Computed values

TiNiCu2 in P21/m / r²SCAN / shortest distance from Ni to another atom 2.411 Å
NiGe in C2/m / r²SCAN / shortest distance from Ni to another atom 2.333 Å
YNiIn intermetallic in C2/m, #12 / r²SCAN / shortest distance from Ni to another atom 2.616 Å